Calculated properties

At the optB86b-vdW level, a parallel bilayer of BN midway between Ab Bc and Ab Ca stacking (under a vertical pressure of 0.5 GPa, sites lettered from the bottom, anions in capitals) (remark: not checked against measurements; sensitive to the choice of valence shells) shows an energy (enthalpy) relative to Ab Bc stacking of 5.07 meV per unit cell and a spacing of the atomic planes bounding the van der Waals gap of 3.260 Å.